Simulation summary

- α-Ti [P63/mmc], Ru on Ti's site: PBEsol (remark: this method missed its lab check) relaxation volume -4.6 Å³, slope of the formation energy with tensile biaxial strain in the (001) plane 21 meV/%, slope of the formation energy with tensile strain under uniaxial stress along [100] (minimum over orientations) -78 meV/%, slope of the formation energy with tensile strain under uniaxial stress along [100] (maximum over orientations) 48 meV/%
- m-hafnia, cobalt interstitial defect, at the global minimum of its migration energy profile: r2SCAN (remark: a rival form or path lies close; not checked against measurements) relaxation volume (charge 0) 5.5 Å³
- w-aluminum nitride, carbon at the nitrogen position neighboring lithium at the aluminum position, ground-state structure at each charge state q: HSE06 (remark: not checked against measurements) relaxation volume (charge -1, Fermi level at the valence band top) 6.5 Å³, relaxation volume (charge -1, Fermi level at the conduction band bottom) -0.5 Å³, slope of the formation energy with tensile biaxial strain in the (001) plane (charge -1, Fermi level at the valence band top) -346 meV/%, slope of the formation energy with tensile strain under uniaxial stress along [100] (charge -1, Fermi level at the valence band top) -123 meV/%
- beta-Ga2O3 [C2/m], C on O's site next to F on O's site, in its lowest form at each charge: DD-r2SCAN (remark: not checked against measurements) relaxation volume (charge -1, Fermi level at the valence band top) 11.9 Å³, relaxation volume (charge -1, Fermi level at the conduction band bottom) 4.7 Å³, slope of the formation energy with tensile biaxial strain in the (001) plane (charge -1, Fermi level at the valence band top) -244 meV/%, slope of the formation energy with tensile strain under uniaxial stress along [100] (charge -1, Fermi level at the valence band top) -71 meV/%
- β-silicon nitride, aluminum at the silicon position neighboring a hydrogen interstitial defect, ground-state structure at each charge state q: r2SCAN (remark: the pair may not be bound; not checked against measurements) relaxation volume (charge -2, Fermi level at the valence band top) 9.2 Å³, relaxation volume (charge -2, Fermi level at the conduction band bottom) 4.6 Å³, slope of the formation energy with tensile biaxial strain in the (001) plane (charge -2, Fermi level at the valence band top) -262 meV/%, slope of the formation energy with tensile strain under uniaxial stress along [100] (charge -2, Fermi level at the valence band top, minimum over orientations) -130 meV/%, slope of the formation energy with tensile strain under uniaxial stress along [100] (charge -2, Fermi level at the valence band top, maximum over orientations) -33 meV/%
- diamond cubic Si [Fd-3m], Ir on Si's site, in its lowest form at each charge: DD-r2SCAN relaxation volume (charge +1, Fermi level at the valence band top) -2.5 Å³, relaxation volume (charge +1, Fermi level at the conduction band bottom) -5.2 Å³, slope of the formation energy with tensile biaxial strain in the (001) plane (charge +1, Fermi level at the valence band top) 20 meV/%, slope of the formation energy with tensile strain under uniaxial stress along [110] (charge +1, Fermi level at the valence band top) 9 meV/%
- cubic yttria, zirconium at the yttrium position, ground-state structure at each charge state q: DD-r2SCAN (remark: not checked against measurements) relaxation volume (charge +1, Fermi level at the valence band top) -7.3 Å³, relaxation volume (charge +1, Fermi level at the conduction band bottom) -2.7 Å³, slope of the formation energy with tensile biaxial strain in the (001) plane (charge +1, Fermi level at the valence band top, minimum over orientations) 68 meV/%, slope of the formation energy with tensile biaxial strain in the (001) plane (charge +1, Fermi level at the valence band top, maximum over orientations) 74 meV/%, slope of the formation energy with tensile strain under uniaxial stress along [110] (charge +1, Fermi level at the valence band top, minimum over orientations) 14 meV/%, slope of the formation energy with tensile strain under uniaxial stress along [110] (charge +1, Fermi level at the valence band top, maximum over orientations) 41 meV/%
- monoclinic ZrO2 [P21/c], W on Zr's site, in its lowest form at each charge: DD-r2SCAN (remark: not checked against measurements) relaxation volume (charge 0) -3.2 Å³
- 4H-SiC [P63mc], F on C's site next to P on C's site, in its lowest form at each charge: r2SCAN (remark: not checked against measurements) relaxation volume (charge +2, Fermi level at the valence band top) 15.5 Å³, relaxation volume (charge +2, Fermi level at the conduction band bottom) 16.2 Å³, slope of the formation energy with tensile biaxial strain in the (001) plane (charge +2, Fermi level at the valence band top) -410 meV/%, slope of the formation energy with tensile strain under uniaxial stress along [100] (charge +2, Fermi level at the valence band top, minimum over orientations) -254 meV/%, slope of the formation energy with tensile strain under uniaxial stress along [100] (charge +2, Fermi level at the valence band top, maximum over orientations) -7 meV/%
- A-lanthana, silicon at the lanthanum position neighboring a native oxygen interstitial, ground-state structure at each charge state q: DD-r2SCAN (remark: not checked against measurements) relaxation volume (charge -1, Fermi level at the valence band top) 7.5 Å³, relaxation volume (charge -1, Fermi level at the conduction band bottom) 7.0 Å³, slope of the formation energy with tensile biaxial strain in the (001) plane (charge -1, Fermi level at the valence band top) 126 meV/%, slope of the formation energy with tensile strain under uniaxial stress along [100] (charge -1, Fermi level at the valence band top, minimum over orientations) -1 meV/%, slope of the formation energy with tensile strain under uniaxial stress along [100] (charge -1, Fermi level at the valence band top, maximum over orientations) 72 meV/%
- rock-salt magnesium oxide, hydrogen interstitial defect, at the global minimum of its migration energy profile: HSE06 (remark: a rival form or path lies close; not checked against measurements) relaxation volume (charge +1, Fermi level at the valence band top) 4.8 Å³, relaxation volume (charge +1, Fermi level at the conduction band bottom) 15.1 Å³
- alpha-cobalt, substitutional iridium: RPBE (remark: this method missed its lab check) relaxation volume 4.8 Å³, slope of the formation energy with tensile biaxial strain in the (001) plane -95 meV/%, slope of the formation energy with tensile strain under uniaxial stress along [100] -27 meV/%